Simulation summary

- Mg₂YSbO₆ (R3): GGA-PBEsol E_form -2.56 eV/atom